DFT results

reaction Ti(N(CH3)2)2Cl2* → Ti(N(CH3)2)Cl2* + N(CH3)2* on Al-terminated γ-TiAl(110) precovered with 3.7 CH3CH(CH2)CH3 per nm², 1.37 nm² cell / harmonic transition-state theory on rev-vdW-DF2 (remark: this method missed its lab check on clean surfaces' barriers; the surface itself rearranges; the layer rearranges into a higher form than its reference, and a lower one may exist; may include a further rebuilding of the surface; may be too fast, as any rise to the separated fragments isn't counted) / log10 of the forward rate constant in s⁻¹ (200 °C): -14.4 / log10 of the forward rate constant in s⁻¹ (300 °C): -10.4 / log10 of the forward rate constant in s⁻¹ (400 °C): -7.6 / log10 of the reaction probability per collision from the gas (300 °C, if the layer doesn't block it): -23.9
Al1 N1, B_Al–V_N, charge 0, Cs symmetry, atom: the defect's B, with 3 N as neighbours / r2SCAN / single-atom (Einstein) wavenumber (stiffest axis, with all other atoms held): 626 cm-1 / single-atom (Einstein) wavenumber (middle axis, with all other atoms held): 584 cm-1 / single-atom (Einstein) wavenumber (softest axis, with all other atoms held): 529 cm-1
GaN(0001) carrying 0.75 F per outermost Ga atom, with 1.0 N/nm² each replaced by 3 F, 1.05 nm² cell / r2SCAN+rVV10 (remark: a rebuilt layer, which a real surface needn't reach; the polar slab has an unscreened field) / shift of the vacuum level from the unmodified surface (against the potential deep in the slab): -0.47 eV
the reaction Co(tmeda)Cl2* → CoCl2* + tmeda* on Si-terminated CoSi2(111) precovered with 8.1 Cl per nm², 1.49 nm² cell, tmeda: tetramethylethylenediamine / harmonic transition-state theory on RPBE//rev-vdW-DF2 (remark: the surface itself rearranges; only an estimate, as no saddle converged; may be too fast, as any rise to the separated fragments isn't counted) / log10 of the forward rate constant in s⁻¹ (200 °C): -1.4 / log10 of the forward rate constant in s⁻¹ (300 °C): 1.6 / log10 of the forward rate constant in s⁻¹ (400 °C): 3.6 / log10 of the reaction probability per collision from the gas (300 °C, if the layer doesn't block it): -16.3
Al(acac)(CH3)* → Al(CH3)* + acac* step on the aluminum-terminated Ni2Al3(10-11) surface, acac: acetylacetonate / harmonic transition-state theory on optB88-vdW//rev-vdW-DF2 (remark: the same calculation in rev-vdW-DF2 missed its lab check on barriers; the barrier may be too low, as DFT didn't follow the whole path; DFT didn't follow the whole path) / log10 of the forward rate constant in s⁻¹ (200 °C): 2.7 / log10 of the forward rate constant in s⁻¹ (300 °C): 4.6 / log10 of the forward rate constant in s⁻¹ (400 °C): 5.9 / log10 of the backward rate constant in s⁻¹ (300 °C, per site at unit coverages): 6.3
gas-phase dissociative electron attachment e⁻ + La(NEtMe)2(OH) → La(NEtMe)(OH) + NEtMe⁻ / PBE0-D3(BJ)//ωB97X-D3(BJ) (remark: not checked against measurements) / thermochemical threshold energy at 0 K: 2.73 eV
adsorbed CuCl on the Al/Cu-terminated (001) facet of the η2 phase of CuAl (lattice parameters a > c > b) / rev-vdW-DF2 (remark: this method missed its lab check on binding energies) / harmonic free energy of adsorption at 10 Pa (200 °C): -2.32 eV / harmonic free energy of adsorption at 10 Pa (300 °C): -2.08 eV / harmonic free energy of adsorption at 10 Pa (400 °C): -1.84 eV
gaseous W(OH)BrF4 / ωB97X-D3(BJ) / dipole moment: 3.47 D
Mo(110), with half a layer of O in threefold hollows (2×1), C atom (in C4H10O3P; bonded to 2 H, C and P) of reacted BuPO3H2 (split into C4H10O3P (on Mo) and H (on O)), coverage 0.55 per nm² / r2SCAN on r2SCAN+rVV10 geometries (remark: other products may be lower) / Bader charge of C (ground state): -0.63 e / Bader charge of C (with the core hole, counting its charge): -1.40 e / adsorbate's gain of Bader electrons with the core hole (which overstates the charge transfer): 0.26
amorphous In-Ga-Zn-O (In:Ga:Zn = 3:1:1), In atom (with a share of the trapped electrons; neighbours O at 2.13, 2.19, 2.21 and 2.24 Å; nearest metal In at 2.80 Å; 3.03 Å from the defect) at interstitial H (charge -1; as a hydroxyl; nearest metals Zn at 2.3 Å, In at 2.4 Å, In at 2.5 Å, In at 3.0 Å and In at 3.2 Å) / HSE06 ΔSCF on r2SCAN geometries (remark: not checked against measurements; a learned potential made the glass; it may ionize in a larger cell; metals trap two of the electrons, and in HSE06 such forms are almost never as stable as charge +1; without the cell's charged background, about 0.2 eV higher per unit of positive charge) / core-level In 3d binding-energy shift (relative to its element's mean in the defect-free film): -0.11 eV
adsorbed Ni monomer at a type-B step (triangular microfacet) on Zr(0001) / r2SCAN+rVV10 (remark: this method missed its lab check on barriers; the adatom is metastable, as it's lower once it enters or rearranges the surface; the slab's magnetism may be an artefact) / hopping barrier on the upper terrace: 0.166 eV / hopping barrier along the step's foot: 0.121 eV / barrier for descending the step by a hop, from its upper edge: 1.346 eV / Ehrlich-Schwoebel barrier by a hop (descent saddle less terrace saddle): 1.087 eV / barrier for descending the step by exchange, from its upper edge: 0.306 eV / Ehrlich-Schwoebel barrier by exchange (descent saddle less terrace saddle): 0.046 eV
reaction Ru(cymene)(chd)* + O* → Ru(cyclo[CH2CHCHCHCHCH])(cymene)* + OH* on Ru(0001) precovered with 7.5 O per nm², 1.59 nm² cell, chd: 1,3-cyclohexadiene, cymene: p-cymene / harmonic transition-state theory on RPBE//rev-vdW-DF2 (remark: includes a transfer of charge that depends on the cell, and is probably overstated; may be too fast, as any rise to the separated fragments isn't counted) / log10 of the forward rate constant in s⁻¹ (200 °C, per site at unit coverages): 2.1 / log10 of the forward rate constant in s⁻¹ (300 °C, per site at unit coverages): 3.8 / log10 of the forward rate constant in s⁻¹ (400 °C, per site at unit coverages): 5.1
B at the Σ19 (116)[1-10] symmetric tilt grain boundary in bcc W, interstitial, 1.62 solute atoms per nm² / PBEsol with spin–orbit coupling + Landauer transport (remark: the same calculation in r2SCAN missed its lab check on pure metals' clean boundaries; the functionals differ widely on the added resistance; may not be converged) / specific resistance added to the clean boundary's: -0.1 fΩ m² / specific resistance: 1.32 fΩ m² / mean electron reflection probability: 51.7 % / Landauer conductance per area: 0.3930 ×10¹⁵ S/m²
monoclinic HfO2 (P21/c), Lu_Hf–Si_Hf, charge 0, spin 1/2, about C1 symmetry, nucleus: Hf with 7 O at 2.02 to 2.27 Å, 2.12 Å from the atom with the most spin / HSE06 (remark: a lower, rearranged state exists) / net spin on the atom (in its Voronoi cell): -0.015 electrons / net s spin on the atom (in its PAW sphere): -0.001 electrons / net p spin on the atom (in its PAW sphere): -0.001 electrons / net d spin on the atom (in its PAW sphere): -0.014 electrons
rutile SnO2 (P42/mnm), point defect Cr_Sn, charge +2, spin 1, about C2v symmetry, nucleus: O with 1 Cr at 1.88 Å and 2 Sn at 2.13 to 2.16 Å, 1.88 Å from the atom with the most spin, mean of 4 alike / r2SCAN on HSE06 geometries / net spin on the atom (in its Voronoi cell): -0.004 electrons
amorphous SiO2 on amorphous InGaZnO4 (model 2), In atom (bonded to 6 O at 2.11 to 2.48 Å; 3.6 Å from the defect's centre; 0.3 Å into the amorphous InGaZnO4 from the interface) at an O vacancy with added H (charge +3; 0.6 Å into the amorphous InGaZnO4 from the interface) in a stack / HSE06 ΔSCF (remark: atoms' shifts narrowly missed their lab check; one small model of the interface; includes a wider rearrangement of the stack; atoms move off their sites; the passivant doesn't stay bonded at the defect) / core-level In 3d binding-energy shift (relative to the mean line inside the amorphous InGaZnO4 without the defect): 1.42 eV